DFT results

r2SCAN predicts that tetragonal Cs₂NaNbOF₅ [I4mm] has a conduction-band density-of-states effective mass of 13 m_e, a conduction-band effective DOS at 300 K of 1.2e+21 cm^-3, an energy distance to the next-lowest conduction band with the same spin orientation of 0.00 eV, a hole DOS mass mdh of 31 m_e and an effective DOS Nv (T = 300 K) of 4.3e+21 cm^-3.